Na2ZnGe2S6 (space group Cc)
functional: r²SCAN
ν of the strongest IR band: 341 cm-1
integrated IR intensity (strongest peak): 336 km/mol
total infrared absorption intensity: 2884 km/mol
highest polar LO phonon frequency: 443 cm-1

cubic Ho2 O3 (space group Ia-3)
functional: r²SCAN
constant-volume specific heat capacity at 298 K: 0.268 J/(g K)